Calculated properties

Within DFT (r2SCAN), the Si_N–Mg_Si complex in beta-silicon nitride (P6₃/m) (charge +1, Cs symmetry, local vibrational mode: the only one, mostly of atoms other than the defect's Si, in a phonon gap) is found to have a fraction of the mode's kinetic energy on one N atom 1.88 Å from the defect Si atom of 0.27, a KE(N)/KE(mode) for N at 2.02 Å from defect Si (higher ratio of 2 such atoms) of 0.15 and a kinetic energy distribution (KED) fraction for the more weakly contributing of 2 N atoms located 2.02 Å from the defect Si of 0.14.
Within DFT (r2SCAN), the Ge_Si–C_O complex in quartz (silica) (P3₂21) (charge -1, C1 symmetry, local vibrational mode: the only one, an asymmetric Si-C-Ge stretch, in a phonon gap) is found to have a fraction of the mode's kinetic energy localized on the defect's C atom of 0.57, a fraction of the mode's kinetic energy on a Si atom 1.77 Å from the defect's C atom of 0.12, a kinetic energy distribution (KED) fraction for one oxygen atom in the vicinity of the defect of 0.11, a fraction of the mode's kinetic energy on a Ge atom 1.82 Å from the defect's C atom of 0.02 and an inclination to the c axis of the motion of the carbon atom in the defect of 58 °.
Within DFT (r2SCAN), a Hᵢ center in monoclinic hafnia (P2₁/c) (charge -1, C1 symmetry, local vibrational mode: the 3rd highest of 3) is found to have a fraction of the mode's kinetic energy localized on the defect's H atom of 0.80, a fraction of the mode's kinetic energy on one O atom 2.17 Å from the defect H atom of 0.09 and a fraction of the mode's kinetic energy on one O atom 2.24 Å from the defect H atom of 0.06.
Within DFT (r2SCAN), the Pt_Si–C_Si complex in diamond cubic silicon (Fd3̄m) (charge -1, Cs but nearly C3v symmetry, local vibrational mode: the highest of 2) is found to have a fraction of the mode's kinetic energy localized on the defect's C atom of 0.79, a fraction of the mode's kinetic energy on a Si atom 1.94 Å from the defect's C atom of 0.13, a kinetic energy fraction of the mode localized on the larger contributor of the 2 Si neighbors at 1.93 Å from the defect C of 0.04, a mode KE fraction on one Si at 1.93 Å from defect C (lower of 2 values) of 0.04 and an angle of the mode eigenvector to a ⟨111⟩ axis at the defect's carbon atom of 21 °.
The Hᵢ–B_Ga complex in wurtzite gallium nitride (P6₃mc) (charge +1, Cs symmetry, local vibrational mode: the highest of 13, mainly a stretch of N-H) was studied in DFT (r2SCAN), where its fraction of the mode's kinetic energy localized on the defect's H atom equals 0.94, its fraction of the mode's kinetic energy on one N atom 1.01 Å from the defect H atom equals 0.06 and its inclination to the c axis of the motion of the hydrogen atom in the defect equals 72 °.
Within DFT (r2SCAN), the Hᵢ–N_O complex in zircon-type hafnium silicate (charge +2, C1 symmetry, local vibrational mode: the 3rd highest of 4, an asymmetric O-N-Si stretch, in a phonon gap) is found to have a fraction of the mode's kinetic energy localized on the defect's N atom of 0.53, a fraction of the mode's kinetic energy on one O atom 1.51 Å from the defect N atom of 0.22, a fraction of the mode's kinetic energy localized on the defect's H atom of 0.10, a fraction of the mode's kinetic energy on a Si atom 1.83 Å from the defect's N atom of 0.06 and an inclination to the c axis of the motion of the nitrogen atom in the defect of 81 °.
Within DFT (r2SCAN), a C_Si center in 3C-silicon carbide (F4̄3m) (3C polytype, charge 0, Td symmetry, local vibrational mode: the highest of 2, mostly of atoms other than the defect's C, in a phonon gap) is found to have a max. E_kin(atom)/E_kin(mode) among the 4 C atoms at 1.68 Å from the defect C of 0.19, an E_kin(atom)/E_kin(mode) for C at 1.68 Å from the defect C (rank 2 of 4 such atoms, largest share first) of 0.15, a fraction of the mode's kinetic energy on one C atom 1.68 Å from the defect C (3rd largest among 4 such atoms) of 0.15 and an Ek(atom)/Ek(mode) for C at 1.68 Å from the defect C (rank 4 of 4 such atoms by decreasing share) of 0.14.